We ran PBE+D3(BJ) on a P_Se center in CdI2-type HfSe2 (dopant: P, 5.56%) and found that its a-axis lattice constant is 3.705 Å, its unit-cell edge length c is 5.992 Å, its mean distance between the dopant and its 3 nearest neighbours is 2.537 Å and its volume change per atom is -1.788 %. When a V_Nb[0] center in a sheet of NbS2 (sulfur-rich, 36 atoms/cell) is calculated with SevenNet-l3i5 (machine-learned potential), the E_form is 2.0 eV. When a Mo_Ta[0] center (site 2 of 3) in Ta5MoN6 (P-31m) (supercell size: 36 atoms) is calculated with PBE, the mean radial displacement of the defect's first coordination shell (positive outward) is 0.014 Å and the max. displacement of host atoms is 0.018 Å. When the (100) CsPbBr3 surface (I4/mcm) (slab thickness = 16.2 Å) is calculated with PBE+D3 (remark: doubtful: it includes the strain energy of another functional's geometry), the surface energy per unit area is 0.2 J m-2. We ran PBEsol on Hf3TiSi2Ge2 (Fmmm) and found that its formation energy per atom is -0.5 eV per atom. We ran PBEsol on rhombohedral BiFeO3 and found that its largest on-site spin moment is 3.389 Bohr magnetons. As measured, it has an ordered moment of 3.7 μB (perovskite, for Fe, neutron diffraction). We ran SevenNet-0+D3(BJ) (machine-learned potential) on InGa3Se3S (P3m1) and found that its elastic stiffness constant C44 is 7.12 GPa. When a V_Te[0] center (3-fold site) in rhombohedral Sb2Te3 (biaxially strained by +2% in the (0001) plane, cell of 35 atoms) is calculated with PBE+D3(BJ), the mean radial displacement of the defect's first coordination shell (positive outward) is -0.094 Å and the max. displacement of host atoms is 0.115 Å. We ran PBEsol on the (100) ScInN2 surface (C2/m) (slab thickness = 20.6 Å) and found that its conduction band minimum below the vacuum level is 2.7 eV. When GaIn3Sb3As (Aem2) is calculated with PBEsol, the average volume per atom is 31 A^3/atom. When CoAuSi4 (R-3m) is calculated with PET-OMat-S (machine-learned potential) (remark: without LO-TO splitting), the highest phonon wavenumber at q = 0 (without LO–TO splitting) is 346 1/cm. We ran revPBE on the (111) Cu3Au-type VIr3 surface (slab thickness = 11.0 Å) (remark: doubtful: it includes the strain energy of another functional's geometry) and found that its surface energy per unit area is 2.3 J m-2. We ran PET-OMat-S+D3(BJ) (machine-learned potential) on a (010) slab of sinoite (Si2N2O) (slab thickness = 11.1 Å) and found that its surface energy per unit area is 2.3 J m-2. We ran PBEsol on the (100) MgNi2P surface (Pnma) (slab thickness = 12.8 Å) and found that its surface energy per unit area is 1.6 J m-2. When SnSiO4 (Pc) is calculated with PBEsol, the formation energy per atom is -2.1 eV per atom. When CaCuH3 (Pm-3m) is calculated with PBEsol, the density of electronic states g(E) within roughly 0.4 eV on either side of the Fermi level is 0.048 states/eV per atom. When a C_N[0] center (site 3 of 4) in Hf4TiCN4 (Cm) (relative to the pure elements, supercell of 30 atoms) is calculated with PET-MAD-S 1.6 (machine-learned potential), the E_form is 1.2 eV. We ran r2SCAN on Zn2Ge2As3P (C2) and found that its mean interatomic distance between arsenic and its 4 nearest neighbouring atoms is 2.443 Å and its mean interatomic distance between phosphorus and its 4 nearest neighbouring atoms is 2.357 Å. When a Si_i[0] center in 6R-CaSi2 (silicon-rich, 24 atoms/cell) is calculated with PET-MAD-S 1.6 (machine-learned potential), the E_form is 2.4 eV. When HfTi2N3 (P-3m1) is calculated with SevenNet-l3i5 (machine-learned potential), the B_0 is 267 GPa. When a neutral Ge-on-S antisite (site 7 of 7) in GeBi2Sb2S7 (P3m1) (36-atom cell) is calculated with HSE06, the theoretical gap between the highest occupied and lowest unoccupied levels is 0.144 eV. We ran PET-MAD-S 1.6 (machine-learned potential) on Sc2VN3 (P-3m1) and found that its formation energy per atom is -1.9 eV per atom. We ran WC on In3Al3P2As4 (C222) and found that its m_e* is 0.06 m_e. We ran PBEsol on a V_Mg[0] center in Mg2Sc (P63/mmc) (supercell size: 24 atoms) and found that its density of electronic states g(E) within roughly 0.4 eV on either side of the Fermi level is 1.084 states/eV per atom.